bare Co(0001) surface, Cl atom (in Cl3Si; bonded to Si, and to Co of the surface; one of 2 alike) of the adsorbed product of the step SiCl4 → SiCl3* + Cl*, adsorbate coverage of 1.19 per nm² by PBEsol ΔSCF on r²SCAN+rVV10 geometries (remark: its lab check passed, but had no case like this; the product may have lower forms) -> core-level Cl 2p3/2 binding energy (from the Fermi level, calibrated to one measured line) 198.94 eV
bare In0.5Ga0.5As(110), Cl atom (bonded to Hf, and to In of the surface) of intact adsorbed HfCl4, coverage 0.69 per nm² by PBEsol ΔSCF on r²SCAN+rVV10 geometries (remark: its lab check passed, but had no case like this; the alloy is an ordered stand-in) -> core-level Cl 2p3/2 binding energy (from the vacuum level of the adsorbate-free surface, calibrated to one measured line) 204.18 eV